Calculated properties

LAK on r2SCAN geometries predicts that an O atom (bonded to 1 In, 1 Ga and 1 Zn; 3.29 Å from the defect) at an O vacancy holding two H (charge +2; as one H on metal and a hydroxyl; the missing O was bonded to 1 In, 1 Ga and 1 Zn; nearest metals In at 2.0 Å, Ga at 2.0 Å, Zn at 2.5 Å, Zn at 2.9 Å and Ga at 2.9 Å) in amorphous InGaZnO4 (cooled at 3 K/ps) (remark: such values missed their lab check; a learned potential made the glass; the sign means little, as η is near 1) has a ¹⁷O C_Q of 3.25 MHz.